Formula, System, Method, Remark, ¹⁷⁵Lu isotropic hyperfine coupling constant A_iso [MHz], Anisotropic ¹⁷⁵Lu hyperfine constant b (A∥ = a + 2b) [MHz]
baddeleyite-type HfO2, "nearest-neighbor Lu_Hf–Sn_Hf pair, charge +1, spin 1, about C1 symmetry, nucleus: Lu with 7 O at 2.19 to 2.38 Å, part of the defect, 2.23 Å from the atom with the most spin", r2SCAN on HSE06 geometries, the isotropic part lacks core polarization, 11.6, 7.35